Simulation summary

| Compound | Space group | Case | Theory | Result |
|---|---|---|---|---|
| ordered K0.5Na0.5TaO3 | Fm-3m | (001) in-plane biaxial strain of -1.5% | DFT-r2SCAN | E_strained − E_unstrained 10.19 meV atom⁻¹; ⟨σ∥⟩ (tension positive) -8.647 GPa |
| RhNaS2 | P-3m1 | ε = +2% along [11-20], all other strain components zero | DFT-r2SCAN | E_strained − E_unstrained 3.538 meV atom⁻¹; longitudinal stress in uniaxial tension (+) or compression (−) 3.144 GPa |